## Nb in P63/mmc, no. 194, Mo at a substitutional site (16-fold site), 1 in 36
optB88-vdW results
remark: doubtful: it includes the strain energy of another functional's geometry
substitution energy E_sub: 0.84 eV